DFT results

At the r2SCAN + T-matrix level, interstitial Zn in diamond cubic Si (space group Fd-3m) (neutral) (remark: not checked against measurements) shows a phonon-scattering resonance frequency f$_{res}$ of 2.7 THz. According to PBE0-D3(BJ)/SMD//B3LYP-D4, the aqueous cleavage of the Si-N bond of Si(NH2)3-NH2 (a cluster model of silicon nitride) by H2F3⁻ (3 further explicit waters, etchant at 1 mol/L, associative path) (remark: this method missed its lab check; the change with temperature is unreliable; ωB97M-V's Si-N barriers are far below those from measured etch rates) has a log10 of the per-bond transition state theory rate in s⁻¹ at 80 °C in 1 M etchant of 9.3. At the PBEsol on r2SCAN+rVV10 geometries level, a shorted capacitor of wurtzite Al0.67Sc0.33N (0001) between Co-ended CoAl(001) electrodes (8 cation planes thick, ordered alloy with zigzag chains of the rarer cation, CsCl-type CoAl strained to fit the film, abrupt single-domain model) (remark: not checked against measurements; sensitive to spin) shows an E$_{z}$ in the film (+z along the out-of-plane polarization) of -6.0 MV/cm. At the r2SCAN+rVV10 level, a freestanding corundum-type Al$_{2}$O$_{3}$ (α phase, R$\bar{3}$c) nanosheet with (10$\bar{1}$0) faces and a thickness of 4 cation layers (indexed on a 4.8 × 4.8 × 13.0 Å cell, bare) (remark: not checked against measurements; the film left that phase as it relaxed, and what it became depends on the search) shows a mean surface M–(μ_2-O) bond distance of 1.75 angstrom, an average Bader charge of 2-fold coordinated surface O of -1.63 e, a mean surface M–(μ_3-O) bond distance of 1.85 angstrom and an average Bader charge of 3-fold coordinated surface O of -1.67 e. According to HSE06 (partly with r2SCAN force constants) + T-matrix and Boltzmann transport, a vacancy on Zn's site in ZnInGaO4 (space group R3m) (ordered model, charge -2, no free-carrier scattering, 1e20 defects/cm³, averaged over directions) (remark: the same calculation in r2SCAN missed its lab check on dopants that give free carriers; the defect's scattering is probably a little low; the real, disordered material conducts heat much less well; a lower structure may have been missed; this charge state may not be the stable one) has a 200 K lattice thermal conductivity of 29.4 W/(m K), a 400 K lattice thermal conductivity of 14.2 W/(m K) and a 600 K lattice thermal conductivity of 9.50 W/(m K). At the r2SCAN-D4//ωB97X-D3(BJ) level, the reaction TiF$_{2}$Cl(g) → TiF$_{2}$(g) + Cl(g) (remark: not checked against measurements) shows a BDE(0 K) of 4.92 eV. According to PBEsol (partly with r2SCAN force constants) + T-matrix and Boltzmann transport, the Pt$_{In}$ defect in c-diindium trioxide (S6-symmetric In site, charge +1, no free-carrier scattering, 1e20 defects/cm³) (remark: the same calculation in r2SCAN missed its lab check on dopants that give free carriers; the defect's scattering is probably a little low) has an average inverse relaxation time for phonon-defect scattering at 0.5 THz (force-constant change ΔK only) of 0.022 ns⁻¹, an average inverse relaxation time for phonon-defect scattering at 1 THz (force-constant change ΔK only) of 0.30 ns⁻¹, an average inverse relaxation time for phonon-defect scattering at 1.5 THz (force-constant change ΔK only) of 1.3 ns⁻¹, an average inverse relaxation time for phonon-defect scattering at 2 THz (force-constant change ΔK only) of 3.8 ns⁻¹, an average inverse relaxation time for phonon-defect scattering at 3 THz (force-constant change ΔK only) of 25 ns⁻¹ and an average inverse relaxation time for phonon-defect scattering at 4 THz (force-constant change ΔK only) of 37 ns⁻¹. At the ωB97M-V/SMD//B3LYP-D4 level, the aqueous SiF$_{3}$-H + F⁻ reaction (Si–H scission) (3 further explicit waters, etchant at 1 mol/L, associative path) (remark: this method missed its lab check) shows a Δ‡G at 25 °C (greatest increase from the reactants or any preceding local minimum) of 76.2 kJ mol⁻¹, a log10 of the per-bond transition state theory rate in s⁻¹ at 25 °C in 1 M etchant of -0.6 and a decimal logarithm of the second-order Eyring rate coefficient per bond in dm³ mol⁻¹ s⁻¹ at 25 °C and infinite dilution of 5.5. At the HSE06-D3(BJ)//r2SCAN+rVV10 level, a-SiO$_{2}$ with 4.1 F/nm² (1.45 nm² cell) (remark: one edge is a state of the slab's back; one patch of a glass that a learned potential made) shows a slab VBM vs. vacuum of -9.99 eV and an E$_{LUMO}$ − E$_{vac}$ of the slab of -2.28 eV. According to r²SCAN, ZrO$_{2}$:Ce (Pca2₁, Ce on 6.25% of cation sites) ((111) film at 0% biaxial strain, one quasi-random Zr30Ce2O64 cell, single domain, axis 1 the long one and 3 along the polarization as counted from fluorite) (remark: not checked against measurements) has an elastic modulus C44 of 83 GPa, an elastic modulus C55 of 78 GPa and an elastic modulus C66 of 113 GPa. According to transition-state theory on r2SCAN+rVV10, Mo(CO)6 adsorbed on a full inhibitor layer of octylphosphonic acid (bound by OctPO3H2 → PC8H18O3* + ½ H2; 5.4 per nm²) on clean W(110) surface (1.48 nm² cell, gas at 10 Pa) (remark: not checked against measurements; with estimated vibrations) has a log10 of the equilibrium fractional coverage by the intact molecule at 250 °C, ignoring reactions of -8.4. At the HSE06-D3(BJ)//r2SCAN+rVV10 level, the reaction NH3(g) + CH3* → NH2* + CH4(g) (exchange with a surface group; the molecule's H atom bonds to the surface group's C atom, and the rest of the molecule stays on the surface) at a surface Ga atom on otherwise H-covered GaN(0001) (H on three top atoms in four, a neighbouring Ga bears H, 1.05 nm² cell) (remark: not checked against measurements) shows an E$_{a}$ from the adsorbed state of 1.57 eV, a saddle-point energy relative to the separated reactants of -0.38 eV and an activation energy of the reverse reaction starting from the adsorbed products of 0.24 eV.